| crystal | system | functional | remark | result |
|---|---|---|---|---|
| amorphous Si3N4, surface groups: 4.3 NH2/nm² + 4.3 NH/nm² | reaction N-[C2H6ClSi]* + HfCl4 → N-HfCl3* + [C2H6ClSi]Cl at a full inhibitor layer of dichlorodimethylsilane (bound by SiMe2Cl2 + H* → SiC2H6Cl* + HCl; 2.6 per nm²), less one molecule per cell,, surface cell area 1.16 nm², p = 10 Pa | transition-state theory on r2SCAN+rVV10 | not checked against measurements; an unconfirmed saddle; its edge-sharing tetrahedra may be unusually reactive; one patch of a glass that a learned potential made; the slab has a lower form; with estimated vibrations | log10 of the net rate per site in s⁻¹, ignoring competing reactions (150 °C) -28.9; log10 of the net rate per site in s⁻¹, ignoring competing reactions (250 °C) -20.9; log10 of the net rate per site in s⁻¹, ignoring competing reactions (350 °C) -16.6 |
| a-Al2O3 with a surface OH coverage of 7.2 per nm² | reaction [C4H12NSi]* + Mo(CO)6 → [C4H12NSi]Mo(CO)5* + CO at a full inhibitor layer of bis(dimethylamino)dimethylsilane (bound by SiMe2(NMe2)2 + H* → SiC4H12N* + C2H7N; 1.8 per nm²), surface cell area 1.11 nm², p = 10 Pa | transition-state theory on ωB97M-V//r2SCAN+rVV10 | not checked against measurements; an unconfirmed saddle; one patch of a glass that a learned potential made; the slab has a lower form; with estimated vibrations | log10 of the net rate per site in s⁻¹, ignoring competing reactions (150 °C) -17.6; log10 of the net rate per site in s⁻¹, ignoring competing reactions (250 °C) -14.4; log10 of the net rate per site in s⁻¹, ignoring competing reactions (350 °C) -12.2 |
| a-Si2N2O with NH2, OH and NH surface densities of 1.7, 3.4 and 3.4 nm⁻² | reaction O-[C3H9Si]* + HfCl4 → O-HfCl3* + [C3H9Si]Cl at a full inhibitor layer of (dimethylamino)trimethylsilane (bound by SiMe3(NMe2) + H* → SiC3H9* + C2H7N; 2.5 per nm²), less one molecule per cell,, surface cell area 1.18 nm², p = 10 Pa | transition-state theory on HSE06-D3(BJ)//r2SCAN+rVV10 | not checked against measurements; its edge-sharing tetrahedra may be unusually reactive; one patch of a glass that a learned potential made; the slab has a lower form; with estimated vibrations | log10 of the net rate per site in s⁻¹, ignoring competing reactions (150 °C) -7.9; log10 of the net rate per site in s⁻¹, ignoring competing reactions (250 °C) -6.4; log10 of the net rate per site in s⁻¹, ignoring competing reactions (350 °C) -5.6 |
| model native oxide of Mo: a-MoO3, 4.1 OH nm⁻² | reaction OH* + Hacac → acac* + H2O (Hacac = acetylacetone (enol)), surface cell area 1.46 nm², p = 10 Pa | transition-state theory on r2SCAN+rVV10 | this method missed its lab check on sticking probabilities; a structure isn't fully relaxed; an upper limit; one patch of a glass that a learned potential made | log10 of the net rate per site in s⁻¹, ignoring competing reactions (150 °C) 4.0; log10 of the net rate per site in s⁻¹, ignoring competing reactions (250 °C) 3.4; log10 of the net rate per site in s⁻¹, ignoring competing reactions (350 °C) 2.8; log10 of the net rate per site in s⁻¹, ignoring competing reactions (450 °C) 2.2 |